chalcopyrite LiInTe₂ (space group I4̄2d); DFT (LDA) (remark: doubtful: it includes the strain energy of another functional's geometry); formation energy from the elements -0.6 eV/atom
ordered Si₀.₅Sn₀.₁₂₅Ge₀.₃₇₅ (space group Pm3̄m); PET-OMAD-S (machine-learned potential); formation energy from the elements 0.3 eV/atom